First-principles data

CuGaO2 (copper gallium oxide) (space group P3m1, #156) by SevenNet-0 (machine-learned potential) → GH 18.14 GPa, VRH-averaged elastic modulus E 51.62 GPa, elastic modulus C11 146.3 GPa, elastic modulus C12 106.8 GPa, elastic modulus C13 87.03 GPa, elastic modulus C33 150.3 GPa
V2Ti3N5 (space group Immm, #71) by r²SCAN → lattice parameter a 2.958 Å, unit-cell edge length b 4.188 Å, lattice constant c 14.82 Å, volumetric mass density 5.708 g cm⁻³, average nearest-neighbor distance ⟨dNN⟩ 2.083 Å, smallest first-neighbour distance of vanadium 2.084 Å
Al2PBr (space group R-3m, #166), at 2 GPa by GGA-PBE → lattice parameter a 3.737 Å, lattice constant c 19.80 Å, volumetric mass density 3.429 g cm⁻³, average nearest-neighbor distance ⟨dNN⟩ 2.623 Å, smallest first-neighbour distance of aluminum 2.516 Å, longest Al–X distance (X = first-shell neighbor) 2.516 Å
SnSiO4 (space group Cmmm, #65), on the lattice of GeSiO4 by GGA-PBE → average nearest-neighbor distance ⟨dNN⟩ 1.770 Å, mean distance d_avg of the 6 nearest atoms from the Sn site 1.968 Å
zinc-blende ZnS by GGA-PBE → volumetric mass density 4.010 g cm⁻³, average nearest-neighbor distance ⟨dNN⟩ 2.358 Å, lattice parameter a 5.445 Å, mean distance d_avg of the 4 nearest atoms from the S site 2.358 Å; vs lab value: density 4.09 g/cm³ (α, cubic, 293 K), a = 5.409 Å (cubic)
MoCoSi2 (space group P4/mmm, #123) by GGA-PBE (remark: without LO-TO splitting) → highest phonon wavenumber at q = 0 (without LO–TO splitting) 403 cm⁻¹
Hf2CSi (space group R-3m, #166) by LDA → electronic density of states near the Fermi level (within about 0.2 eV) 0.364 states/eV per atom
TiTaO4 (space group P-421m, #113) by GGA-PBEsol → volumetric mass density 7.268 g cm⁻³, average nearest-neighbor distance ⟨dNN⟩ 1.986 Å, lattice parameter a 4.721 Å, lattice constant c 6.002 Å, mean distance d_avg of the 6 nearest atoms from the Ti site 2.014 Å
InBN2 (space group P3m1, #156) by LDA (remark: without LO-TO splitting) → highest phonon wavenumber at q = 0 (without LO–TO splitting) 1222 cm⁻¹
HfTi2BaO6 (space group P4/mmm, #123) by MACE-MPA-0 (machine-learned potential) → volume per atom 12 Å^3/atom
TiS (titanium monosulfide) (space group P-6m2, #187) by GGA-PBE → E_f -1.5 eV atom⁻¹; vs lab value: TiS (NiAs type, P63/mmc): formation enthalpy -271.96 kJ/mol (298 K)
alpha-tin, -0.8% uniaxial strain along [001] by LDA (VWN)+SOC → calculated band-gap energy 0.0 eV; vs lab value: unstrained Sn (α (gray tin), Fd-3m): band gap 0.0 eV (zero-gap)